Compound	Functional	Smallest direct bandgap in single-shot GW (G₀W₀) with spin–orbit effects [eV]	Calculated energy of the minimum direct gap above E_g in G₀W₀ with SO coupling [eV]
double perovskite Ba2ScSbO6	G₀W₀@r2SCAN (with r2SCAN's spin-orbit coupling added)	6.07	0.00